Computed values

When 4H-SiC, doped with 10^20 cm⁻³ Al, grown at 2200 °C with anion share 1 is calculated with our DFT code (r2SCAN), the log10 hole carrier concentration (cm-3) is 19.40, the log₁₀(compensating charge density/cm⁻³) is 15.15 and the solute supersaturation Δμ is -0.687 eV. When a crystal of SnSe with sodium doping of 10^19.9 per cm³, thermally annealed at 275 °C following 700 °C growth at anion share 1 under hydrogen at 10^−2.5 bar is calculated with our DFT code (r2SCAN), the log10 hole carrier concentration (cm-3) is 20.43, the acceptor transition level relative to the VBM is 0.00104 eV, the log₁₀(compensating charge density/cm⁻³) is 16 and the solute supersaturation Δμ is -0.245 eV. When cadmium-doped InAs containing 47 mol% GaAs, with a dopant concentration of 10^18.45 cm⁻³, after growth in 10^−1 bar of hydrogen at 600 °C and anion share 0.2 followed by annealing at 400 °C is calculated with VASP (PBEsol), the log10 hole carrier concentration (cm-3) is 18.53, the acceptor transition level relative to the VBM is 0.0203 eV and the solute supersaturation Δμ is -0.188 eV. We ran VASP (PBEsol) on 10^19.5 cm⁻³ Nb-doped WS2 from growth at 900 °C and anion share 0.8 and found that its log10 hole carrier concentration (cm-3) is 18.99, its acceptor transition level relative to the VBM is 0.110 eV and its solute supersaturation Δμ is -0.795 eV. When ZnTe, doped with 10^20.6 cm⁻³ As and 10^18.8 cm⁻³ Cl, grown at 1000 °C with anion share 0.25 is calculated with VASP (PBEsol), the log10 hole carrier concentration (cm-3) is 20.59, the log10 of the solubility limit in cm⁻³ is 20.47 and the solute supersaturation Δμ is 0.0903 eV. When Li-doped (10^17 cm⁻³) CdTe alloyed with 8% MgTe and grown at 1000 °C with an anion share of 0.65 is calculated with VASP (PBEsol), the log10 hole carrier concentration (cm-3) is 17.96, the acceptor transition level relative to the VBM is 0.0624 eV, the log10 of the solubility limit in cm⁻³ is 21.42 and the solute supersaturation Δμ is -1.10 eV. We ran our DFT code (r2SCAN) on SiGe grown at 580 °C with 5% Ge and Al doping of 10^16.1 cm⁻³ and found that its log10 hole carrier concentration (cm-3) is 16.10, its acceptor transition level relative to the VBM is 0.0321 eV and its solute supersaturation Δμ is -0.418 eV. We ran VASP (PBEsol with hybrid band edges) on 10^18.3 cm⁻³ Li-doped ZnTe from growth at 1000 °C and anion share 0.8 and found that its log10 hole carrier concentration (cm-3) is 18.06, its log10 of the solubility limit in cm⁻³ is 21.08 and its solute supersaturation Δμ is -0.612 eV. We ran HSE06 defect energies in mass action on 10^20.6 cm⁻³ Nb-doped WSe2 from growth at 1100 °C and anion share 0.5 and found that its log10 hole carrier concentration (cm-3) is 20.60, its log10 of the solubility limit in cm⁻³ is 21.03 and its solute supersaturation Δμ is -0.291 eV. We ran our DFT code (r2SCAN) on 10^17 cm⁻³ K-doped SnO from growth at 400 °C and anion share 1 and found that its log10 hole carrier concentration (cm-3) is 19.35 and its solute supersaturation Δμ is -0.133 eV. When MgTe:Li,Al with 40% ZnTe ([Li] = 10^20.6 cm⁻³, [Al] = 10^20.3 cm⁻³, growth temperature 1000 °C, anion share 1) is calculated with VASP (PBEsol), the log10 hole carrier concentration (cm-3) is 19.73, the log10 of the solubility limit in cm⁻³ is 21.35 and the solute supersaturation Δμ is -0.149 eV. We ran our DFT code (r2SCAN) on Be-doped (10^18.95 cm⁻³) GaAs alloyed with 50% GaP and grown at 1000 °C with an anion share of 0.45 and found that its log10 hole carrier concentration (cm-3) is 18.95, its acceptor transition level relative to the VBM is 0.0297 eV, its log₁₀(compensating charge density/cm⁻³) is 12.75 and its solute supersaturation Δμ is -0.841 eV. When 10^16 cm⁻³ N-doped Cu2O from growth at 1100 °C and anion share 1 is calculated with VASP (PBEsol), the log10 hole carrier concentration (cm-3) is 20.81, the acceptor transition level relative to the VBM is 0.145 eV and the solute supersaturation Δμ is -0.169 eV. We ran our DFT code (r2SCAN) on ZnTe:Cu,Cl ([Cu] = 10^15.87 cm⁻³, [Cl] = 10^16 cm⁻³) grown at 475 °C with anion share 1 and found that its log10 hole carrier concentration (cm-3) is 17.86, its acceptor transition level relative to the VBM is 0.0873 eV, its log10 of the solubility limit in cm⁻³ is 20.08 and its solute supersaturation Δμ is 0.355 eV. We ran VASP (PBEsol with hybrid band edges) on Nb-doped (10^20.6 cm⁻³) WS2 alloyed with 15% WSe2 and grown at 900 °C with an anion share of 0.7 and found that its log10 hole carrier concentration (cm-3) is 20.60 and its solute supersaturation Δμ is 0.170 eV. We ran VASP (PBEsol with hybrid band edges) on 10^17 cm⁻³ Be-doped GaAs from growth at 1000 °C and anion share 0.6 and found that its log10 hole carrier concentration (cm-3) is 16.96, its acceptor transition level relative to the VBM is 0.0202 eV and its solute supersaturation Δμ is -1.65 eV. When Si:B (N_B = 10^19 cm⁻³, T_growth = 1200 °C) is calculated with VASP (PBEsol with hybrid band edges), the log10 hole carrier concentration (cm-3) is 19.00, the acceptor transition level relative to the VBM is 0.0274 eV, the log10 of the solubility limit in cm⁻³ is 19.95 and the solute supersaturation Δμ is -0.432 eV. When MoSe2, doped with 10^20.51 cm⁻³ Nb, grown at 1100 °C with anion share 0.7 is calculated with our DFT code (r2SCAN), the log10 hole carrier concentration (cm-3) is 20.51, the acceptor transition level relative to the VBM is 0.0840 eV, the log10 of the solubility limit in cm⁻³ is 21.01 and the solute supersaturation Δμ is -0.333 eV. We ran HSE (33% exact exchange) defect energies in mass action on 10^17 cm⁻³ Be-doped GaP from growth at 1000 °C and anion share 0.3 and found that its log10 hole carrier concentration (cm-3) is 16.98, its log10 of the solubility limit in cm⁻³ is 19.71 and its solute supersaturation Δμ is -1.18 eV. When a crystal of SnS with sodium doping of 10^18 per cm³, thermally annealed at 250 °C following 300 °C growth at anion share 1 under hydrogen at 10^−2 bar is calculated with HSE (33% exact exchange) defect energies in mass action (remark: hydrogen from H2 or its compound with the anion, whichever gives it the lower chemical potential), the log10 hole carrier concentration (cm-3) is 18.22 and the solute supersaturation Δμ is -0.209 eV. When magnesium-doped GaP containing 30 mol% GaAs, with a dopant concentration of 10^18 cm⁻³, after growth in 10^−1 bar of hydrogen at 1000 °C and anion share 0.9 followed by annealing at 550 °C is calculated with HSE (33% exact exchange) defect energies in mass action, the log10 hole carrier concentration (cm-3) is 17.90 and the log₁₀(compensating charge density/cm⁻³) is 16.5. We ran VASP (PBEsol) on 4H-SiC, doped with 10^16.1 cm⁻³ Ga, grown at 1600 °C with anion share 1 and found that its log10 hole carrier concentration (cm-3) is 16.02, its acceptor transition level relative to the VBM is 0.160 eV, its log10 of the solubility limit in cm⁻³ is 19.01 and its solute supersaturation Δμ is -1.18 eV. When MoS2, doped with 10^19 cm⁻³ Nb, grown at 1100 °C with anion share 0.75 is calculated with VASP (PBEsol), the log10 hole carrier concentration (cm-3) is 18.46, the log10 of the solubility limit in cm⁻³ is 20.92 and the solute supersaturation Δμ is -1.10 eV. We ran VASP (PBEsol with hybrid band edges) on 10^18.6 cm⁻³ Be-doped BP from growth at 1100 °C and anion share 0.4 and found that its log10 hole carrier concentration (cm-3) is 18.32, its log₁₀(compensating charge density/cm⁻³) is 13.51 and its solute supersaturation Δμ is -0.226 eV.